Simulation summary

| formula | case | theory | remark | dipolar hyperfine coupling constant T of ¹⁸⁹Os (A_∥ = A_iso + 2T) [MHz] |
|---|---|---|---|---|
| monoclinic zirconia | Os-on-Zr substitution (Os_Zr), charge +2, spin 1, about C1 symmetry, nucleus: Os with 7 O at 1.88 to 2.10 Å, part of the defect and with the most spin | HSE06 | transition-metal guests' couplings missed their lab check; the orbital term is left out, and may be large; the isotropic part lacks core polarization; in a test radical the isotropic part was over 25% off the all-electron value | 23.2 |